decomposition of adsorbed Al(N(CH3)2)3F to adsorbed Al(N(CH3)2)2F and adsorbed N(CH3)2 on RuAl(110) terminated by both Al and Ru by rev-vdW-DF2 → d(Al–N) at the transition state for the bond being cleaved 2.48 Å, rigid-slab imaginary frequency at the first-order saddle point, given as a positive number 71 1/cm, net charge on the adsorbate at the saddle point (Bader partitioning) -0.42 e, ZPE difference between transition state and initial state -0.01 eV
reaction Al(CH3CH(CH2)CH3)2(N(CH3)2)* → Al(CH3CH(CH2)CH3)2* + N(CH3)2* on Al-terminated D023-ZrAl3(110) by rev-vdW-DF2 → d(Al–N) at the transition state for the bond being cleaved 2.97 Å, rigid-slab imaginary frequency at the first-order saddle point, given as a positive number 130 1/cm, net charge on the adsorbate at the saddle point (Bader partitioning) -1.32 e, ZPE difference between transition state and initial state -0.05 eV